At the transition-state theory on optB88-vdW//r²SCAN+rVV10 (no better than guessing on published processes) level, the initial uptake of tris(tert-butoxy)(hydroxy)silane with no inhibitor on bare W(110) versus amorphous SiO2 with 4.1 OH per nm² (precursor at 10 Pa) (remark: r2SCAN+rVV10 missed its lab check on sticking probabilities; first steps on ideal surfaces, not a film's selectivity; one patch of a glass that a learned potential made; the limits are for a further step that takes 1 s or no time; the slab has a lower form; this approach missed its lab check on selectivity) shows a lower limit of log10 of the uptake rate on W(110) over that on SiO2 (250 °C) of 0.0, a lower limit of log10 of the uptake rate on W(110) over that on SiO2 (350 °C) of 2.9, a upper limit of log10 of the uptake rate on W(110) over that on SiO2 (250 °C) of 3.9 and a upper limit of log10 of the uptake rate on W(110) over that on SiO2 (350 °C) of 4.6.